AsFe3 (space group P63/mmc), (0001)-oriented surface, 6.3 Å film
functional: HSE03
work function φ: 4.40 eV

Ti4CoBi2 (space group I4/mcm), (101) surface, 8.7 Å film
functional: r²SCAN
work function φ: 3.77 eV

C5Ta2WZr2 (space group C2/m), (100)-oriented surface, 18.4 Å film
functional: HSE
work function φ: 4.20 eV

α-Ti (space group P63/mmc), (10-11) surface, 19.8 Å film
functional: LDA
work function φ: 4.20 eV
experiment: Ti (P63/mmc): work function = 4.1 eV (approximate value, photoelectric threshold)

Cu6La2Sr (space group P6/mmm), (10-10)-oriented surface, 19.1 Å film
functional: GGA-PBEsol
work function φ: 3.41 eV

HfP3Y2 (space group I4/mmm), (100)-oriented surface, 11.6 Å film
functional: r²SCAN+SOC
work function φ: 3.44 eV

Au2Bi2InSb (space group R3m), (11-20)-oriented surface, 9.4 Å film
functional: mBEEF
work function φ: 4.46 eV

HgS3Sn2 (space group I4/mmm), (100)-oriented surface, 5.9 Å film
functional: GGA-PBEsol
work function φ: 4.55 eV